Calculated properties

Formula  System  Functional  Remark  Result
one N2 molecule on free-standing monolayer 1H-MoS2 with one Mo vacancy  at the transition state for permeation  r2SCAN+rVV10  the gas bonds to the opening on its way, and may stay there  harmonic wavenumber of the guest with the sheet held still (highest mode) 2212 cm-1; harmonic wavenumber of the guest with the sheet held still (2nd highest mode) 406 cm-1; harmonic wavenumber of the guest with the sheet held still (3rd highest mode) 380 cm-1; harmonic wavenumber of the guest with the sheet held still (4th highest mode) 360 cm-1; harmonic wavenumber of the guest with the sheet held still (5th highest mode) 270 cm-1; real wavenumber along the path with the sheet held still 190 cm-1
free-standing porous graphene (ten atoms of two edge-sharing hexagons removed, all 8 rim atoms singly H-terminated) with one NH₃ molecule on it  at the transition state for permeation  r2SCAN+rVV10  -  harmonic wavenumber of the guest with the sheet held still (7th highest mode) 275 cm-1; harmonic wavenumber of the guest with the sheet held still (8th highest mode) 263 cm-1; harmonic wavenumber of the guest with the sheet held still (9th highest mode) 167 cm-1; harmonic wavenumber of the guest with the sheet held still (10th highest mode) 137 cm-1; imaginary wavenumber along the path with the sheet held still 138 cm-1
one NO molecule on free-standing nanoporous monolayer h-BN (one six-atom ring removed, 6 rim atoms each terminated by one H)  at the transition state for permeation  r2SCAN+rVV10  the molecule can also react with the sheet; within the noise  harmonic wavenumber of the guest with the sheet held still (5th highest mode) 72 cm-1
atomic fluorine (one atom) on a freestanding monolayer h-BN nanosheet with a single B-site vacancy  in the landing configuration  r2SCAN+rVV10  -  harmonic wavenumber of the guest with the sheet held still (highest mode) 668 cm-1; harmonic wavenumber of the guest with the sheet held still (2nd highest mode) 279 cm-1; harmonic wavenumber of the guest with the sheet held still (3rd highest mode) 190 cm-1
single Br atom on a pristine freestanding h-BN monolayer  at the transition state for permeation  r2SCAN+rVV10  bonds of the sheet break open  harmonic wavenumber of the guest with the sheet held still (highest mode) 313 cm-1; harmonic wavenumber of the guest with the sheet held still (2nd highest mode) 176 cm-1